gas-phase reaction HfCpCl3 + Si(OH)(OSiH3)3 → HfCp(OH)Cl2 + SiCl(OSiH3)3, second reactant: a molecular model of a lone silanol; surface modeled: silica; ωB97M-V//ωB97X-D3(BJ) (remark: another of the model's groups binds in the highest saddle, which may lie too low); Eckart tunnelling factor κ at 100 °C for the highest TS 1; Eckart tunnelling factor κ at 200 °C for the highest TS 1; Eckart tunnelling factor κ at 300 °C for the highest TS 1; Eckart tunnelling factor κ at 400 °C for the highest TS 1
interstitial N at the metastable form of the coincidence interface of RuAl(110) with O-terminated α-quartz SiO2(0001), areal solute density 1/1.26 nm⁻², commensurate 10:6 surface cells, θ = 0°, ε(SiO2) = 1.1%, -1%; r²SCAN (remark: this method missed its lab check; an idealized interface, with no sites tried inside the SiO2; the partner has distorted; the clean interface may be only metastable; may not be fully relaxed; the host has moments that may be an artifact; the interface was relaxed in a higher electronic state; the conductor would break within itself first; the fracture surfaces are metastable; the bare oxygen-rich face may have a lower form); change in ideal work of separation per segregant atom, Rice-Wang thermodynamic model, segregant on the RuAl fracture surface (negative if embrittling) 0.33 eV; W_sep(segregated) − W_sep(clean) per unit area, solute on the RuAl fracture surface 0.04 J m⁻²
a-In-Zn-O (cation ratio In:Zn = 1:1), O vacancy (charge +1; the missing O was bonded to 3 In and 1 Zn; nearest metals Zn at 1.8 Å, In at 2.1 Å, In at 2.1 Å, In at 2.9 Å and In at 3.1 Å); HSE06 on r2SCAN geometries (remark: not checked against measurements; a learned potential made the glass; it may ionize in a larger cell; this form is never the stable one in HSE06); square root of the second central moment of the full EPR spectrum due to In, Ga and H hyperfine interactions 172.1 mT; second-moment width √M2 of the full In, Ga and H ESR hyperfine envelope omitting the nucleus with the largest share of M2 12.5 mT; spin participation number divided by the number of atoms in the cell (N ≈ 160) 0.067
Sn impurity in the Σ5 (001) twist GB of bcc Mo, area per solute atom of 0.99 nm²; r²SCAN (remark: only its sign was checked against measurements); Δ(2γ_int) per solute atom in the Rice-Wang model, solute in the as-cleaved position (negative = embrittling) -1.44 eV; change in work of separation per unit area (solute left in its as-cleaved position) -0.23 J m⁻²
Ir (iridium) [Fm-3m], substitutional Y on the Ir site at the 1/2⟨110⟩ 60° dislocation, slip vector 1/2⟨110⟩ on (111), line sense along ⟨110⟩, one defect per 8.1 Å of dislocation length; r2SCAN on PBEsol geometries (remark: this method missed its lab check in other metals); defect–dislocation interaction energy, with attraction counted as positive 1.99 eV
the reaction HBr* → Br* + H* on Si-terminated C54-TiSi2(111) precovered with 18.4 Si per nm², 1.36 nm² cell; harmonic transition-state theory on RPBE//rev-vdW-DF2 (remark: the surface itself rearranges; the layer rearranges into a lower form than its reference; the layer is metastable; a lower path, on which other bonds change too, may exist); reactive sticking coefficient at 300 °C (log10) -2.5
surface formed by adsorbing 10.6 I per nm² on clean NiSi(010) (Miller indices in the Pnma cell whose shortest axis is b), removal of one surface atom as NiI2(g), 1.13 nm^2 surface supercell; rev-vdW-DF2//r2SCAN+rVV10 (remark: not checked against measurements; a rebuilt layer, which a real surface needn't reach; an upper bound; the starting surface has a lower form); removal energy at the easiest site found, with any ligands taken from the surface 2.78 eV
aniline adsorbed on Si(100)-(2×1), with one NH2 and one H on each dimer, and every NH2 on the same side of the row, adsorbed without dissociation, 0.85/nm²; HSE06-D3//r2SCAN+rVV10 (remark: not checked against measurements); energy of adsorption, negative when adsorption is favorable -0.73 eV